We ran r2SCAN+U on Cu2NiO2 [C2/c] (remark: without scattering by spins) and found that its lattice thermal conductivity along the a axis at 300 K from the Boltzmann transport equation with r2SCAN+U is 4.55 W m⁻¹ K⁻¹, its κ_lat,b (300 K, BTE, r²SCAN+U) is 3.21 W m⁻¹ K⁻¹, its κL along c at 300 K (r2SCAN+U, phonon BTE) is 6.81 W m⁻¹ K⁻¹, its phonon thermal conductivity κph in the direction where it is highest, from the Boltzmann equation with r2SCAN+U at 300 K is 8.80 W m⁻¹ K⁻¹ and its average lattice thermal conductivity of the isotopically pure crystal at 300 K (BTE, r2SCAN+U) is 5.58 W m⁻¹ K⁻¹. When V₂Ti₃O₉ [C2/c] is calculated with r2SCAN+U (remark: without scattering by spins), the lattice thermal conductivity along the a axis at 300 K from the Boltzmann transport equation with r2SCAN+U is 6.61 W m⁻¹ K⁻¹, the κ_lat,b (300 K, BTE, r²SCAN+U) is 6.58 W m⁻¹ K⁻¹, the κL along c at 300 K (r2SCAN+U, phonon BTE) is 6.62 W m⁻¹ K⁻¹, the phonon thermal conductivity κph in the direction where it is highest, from the Boltzmann equation with r2SCAN+U at 300 K is 6.93 W m⁻¹ K⁻¹ and the average lattice thermal conductivity of the isotopically pure crystal at 300 K (BTE, r2SCAN+U) is 6.66 W m⁻¹ K⁻¹.